Simulation summary

According to HSE06, monoclinic HgWO4 (space group C2/c) has a theoretical band gap of 3.89 eV.
When Ag5Pb2O6 (P-31m) is measured, the band gap is 0 eV (a metal, no gap). At the r2SCAN level, trigonal Ag5Pb2O6 (space group P-31m) shows a theoretical band gap of 0.00 eV.
At the HSE06 level, YSeCl7 (space group R3) shows a theoretical band gap of 3.06 eV.
At the PBE level, YCoIrB2 (space group F222) shows a theoretical band gap of 0.00 eV.
In the lab, TeO2 (P41212) shows an optical gap of 3.5 eV. At the HSE06 level, orthorhombic TeO2 (space group Fdd2) shows a theoretical band gap of 4.40 eV.
At the PBEsol level, tetragonal Sc3Mn2P3 (space group P4/nmm) shows a theoretical band gap of 0.00 eV.
According to evGW0, LiZn2InSe4 (space group P-42m) has a theoretical band gap of 2.51 eV.
At the r2SCAN level, CsAgF5 (space group Cmmm) shows a theoretical band gap of 0.00 eV.